Simulation summary

formula & space group & system & theory & V/N [A^3/atom] \\
\hline
Ti$_2$WHfSi$_4$ & Pm & +0.8% uniaxial strain parallel to [100] & PBEsol & 15 \\